Simulation summary

Crystal & Space group & Theory & Result \\
\hline
AuPt₄La₇ & #8 & r²SCAN & field gradient Vzz (Au) -13.5 ×10²¹ V/m²; field gradient's asymmetry (Au) 0.25; quadrupole coupling size (Au) 179 MHz; highest NQR line (Au) 90.5 MHz \\
UAu₂Cs₂Te₄ & #12 & r2SCAN+rVV10 & field gradient Vzz (Au) 38.8 ×10²¹ V/m²; field gradient's asymmetry (Au) 0.28 \\
AuBaO₂ & #194 & r²SCAN & field gradient Vzz (Au) -55.1 ×10²¹ V/m²; field gradient's asymmetry (Au) 0.00 \\
Sn₂PtY₂ & #12 & r²SCAN & field gradient Vzz (Pt) -10.3 ×10²¹ V/m²; field gradient's asymmetry (Pt) 0.94 \\
Fe3Ir & Pmmn & r²SCAN & field gradient Vzz (Ir) 7.02 ×10²¹ V/m²; field gradient's asymmetry (Ir) 0.76; quadrupole coupling size (Ir) 138 MHz; highest NQR line (Ir) 75.5 MHz \\
Ga₂AuSc & #63 & r²SCAN & field gradient Vzz (Au) 9.14 ×10²¹ V/m²; field gradient's asymmetry (Au) 0.58 \\
Ba2PtSn3 & Fmmm & r²SCAN & field gradient Vzz (Pt) 21.9 ×10²¹ V/m²; field gradient's asymmetry (Pt) 0.04 \\
Ir₂Mn₂Ti₂GeSi & #115 & r²SCAN & field gradient Vzz (Si) -0.057 ×10²¹ V/m² \\
Zn₄PtMn & #65 & r²SCAN & field gradient Vzz (Pt) 10.1 ×10²¹ V/m²; field gradient's asymmetry (Pt) 0.74 \\
Nb₂AuAgSe₄ & #164 & r²SCAN & field gradient Vzz (Au) -35.6 ×10²¹ V/m²; field gradient's asymmetry (Au) 0.00; quadrupole coupling size (Au) 470 MHz; highest NQR line (Au) 235 MHz \\
Au₂IrY₈ & #12 & r²SCAN & field gradient Vzz (Ir) -9.45 ×10²¹ V/m²; field gradient's asymmetry (Ir) 0.44; quadrupole coupling size (Ir) 187 MHz; highest NQR line (Ir) 96.2 MHz; field gradient Vzz (Au) -21.5 ×10²¹ V/m²; field gradient's asymmetry (Au) 0.54 \\
In₅PtMg & #123 & r²SCAN & field gradient Vzz (Pt) 4.38 ×10²¹ V/m²; field gradient's asymmetry (Pt) 0.00 \\
AuK₄Br₃ & #65 & r2SCAN+rVV10 & field gradient Vzz (Au) -0.56 ×10²¹ V/m²; field gradient's asymmetry (Au) 0.79; quadrupole coupling size (Au) 7.37 MHz; highest NQR line (Au) 4.05 MHz \\
Au₄Ag₃Mg & #139 & r²SCAN & field gradient Vzz (Au) -6.23 ×10²¹ V/m²; field gradient's asymmetry (Au) 0.93 \\
AuNa₂ & #140 & r²SCAN & field gradient Vzz (Au) -30.6 ×10²¹ V/m²; field gradient's asymmetry (Au) 0.00 \\
PtCo₃Zr₂ & #166 & r²SCAN & field gradient Vzz (Zr) 0.47 ×10²¹ V/m²; quadrupole coupling size (Zr) 2.00 MHz; highest NQR line (Zr) 0.600 MHz \\
IrMg₄Y & #51 & r²SCAN & field gradient Vzz (Ir) -10.6 ×10²¹ V/m²; field gradient's asymmetry (Ir) 0.47; quadrupole coupling size (Ir) 208 MHz; highest NQR line (Ir) 108 MHz \\
AuY₄C₂S & #187 & r²SCAN & field gradient Vzz (Au) 32.4 ×10²¹ V/m²; field gradient's asymmetry (Au) 0.00; quadrupole coupling size (Au) 428 MHz; highest NQR line (Au) 214 MHz \\
Ba6NiPd & P-31c & r²SCAN & field gradient Vzz (Ba) -7.27 ×10²¹ V/m²; field gradient's asymmetry (Ba) 0.32; quadrupole coupling size (Ba) 41.5 MHz; highest NQR line (Ba) 21.1 MHz; field gradient Vzz (Ni) -0.67 ×10²¹ V/m²; field gradient's asymmetry (Ni) 0.00 \\
AuPt₉Sc₂ & #123 & r²SCAN & field gradient Vzz (Au) 3.39 ×10²¹ V/m²; field gradient's asymmetry (Au) 0.00 \\
PtPdRhW & #99 & r²SCAN & field gradient Vzz (W) 3.33 ×10²¹ V/m² \\
pyrite-type osmium ditelluride & - & r²SCAN & field gradient Vzz (Os) -11.0 ×10²¹ V/m²; field gradient's asymmetry (Os) 0.00; quadrupole coupling size (Os) 229 MHz; highest NQR line (Os) 115 MHz \\
La₄SbAs₂ & #63 & r2SCAN+rVV10 & field gradient Vzz (Sb) 9.62 ×10²¹ V/m²; field gradient's asymmetry (Sb) 0.84; quadrupole coupling size (Sb) 126 MHz; highest NQR line (Sb) 34.3 MHz; field gradient Vzz (As) -1.33 ×10²¹ V/m²; field gradient's asymmetry (As) 0.80 \\
AlPtSr & #198 & r²SCAN & field gradient Vzz (Pt) 24.0 ×10²¹ V/m²; field gradient's asymmetry (Pt) 0.00 \\
AuNb₂Hf₂ & #139 & r²SCAN & field gradient Vzz (Hf) 3.60 ×10²¹ V/m²; quadrupole coupling size (Hf) 293 MHz; highest NQR line (Hf) 62.8 MHz \\
Ir₆RhFe₅ & #65 & r²SCAN & field gradient Vzz (Rh) 2.64 ×10²¹ V/m² \\
AuCuPtTi & #119 & r²SCAN & field gradient Vzz (Au) -2.58 ×10²¹ V/m²; field gradient's asymmetry (Au) 0.00 \\
Al₃Pt₂Y & #191 & r²SCAN & field gradient Vzz (Pt) -12.7 ×10²¹ V/m²; field gradient's asymmetry (Pt) 0.40 \\
GaCuMgBa & #160 & r²SCAN & field gradient Vzz (Ba) -14.8 ×10²¹ V/m²; field gradient's asymmetry (Ba) 0.00; quadrupole coupling size (Ba) 84.5 MHz; highest NQR line (Ba) 42.2 MHz; field gradient Vzz (Mg) 3.14 ×10²¹ V/m²; field gradient's asymmetry (Mg) 0.00 \\
Ba2AuSn3 & Fmmm & r²SCAN & field gradient Vzz (Au) 25.0 ×10²¹ V/m²; field gradient's asymmetry (Au) 0.02; quadrupole coupling size (Au) 331 MHz; highest NQR line (Au) 166 MHz \\
Au₄CuSi & #123 & r²SCAN & field gradient Vzz (Au) 2.58 ×10²¹ V/m²; field gradient's asymmetry (Au) 0.38; quadrupole coupling size (Au) 34.1 MHz; highest NQR line (Au) 17.5 MHz \\
LaAu4Ga4 & P42/nmc & r²SCAN & field gradient Vzz (Au) -8.75 ×10²¹ V/m²; field gradient's asymmetry (Au) 0.62 \\